Calculated properties

- Hf₂O (No. 58): r2SCAN meta-GGA V/N 15.2 A^3/atom
- Sc2SbTe (P63/mmc): r2SCAN+rVV10 V/N 25.3 A^3/atom
- BeMnTi₂ (No. 225): r2SCAN meta-GGA V/N 12.9 A^3/atom
- ordered Mg₀.₇₅Zn₀.₂₅S (No. 31): r2SCAN meta-GGA V/N 21.9 A^3/atom
- Sn₂Al₂Y₃ (No. 71): r2SCAN+rVV10 V/N 25.1 A^3/atom
- BiGaPd₅ (No. 123): r2SCAN meta-GGA V/N 16.8 A^3/atom
- Mg2Al2S5 (P-3m1): rev-vdW-DF2 V/N 20.0 A^3/atom
- BaAs₂S₄ (No. 1): r2SCAN+rVV10 V/N 25.7 A^3/atom
- SrSn2O3 (P21/c): r2SCAN+rVV10 V/N 19.8 A^3/atom
- Sn3Se4 (R-3m): r2SCAN+rVV10 V/N 26.2 A^3/atom
- PmS₂ (No. 14): r2SCAN meta-GGA V/N 21.7 A^3/atom
- CoLaGeN (No. 129): r2SCAN meta-GGA V/N 15.9 A^3/atom
- Sr2Zr7O16 (R-3): r2SCAN+rVV10 V/N 12.7 A^3/atom
- Ti3Co4Cu (R-3m): revTPSS V/N 12.2 A^3/atom
- Ti₃ZrN (No. 221): r2SCAN meta-GGA V/N 15.2 A^3/atom
- YRh2B2C (I4/mmm): r2SCAN meta-GGA V/N 12.2 A^3/atom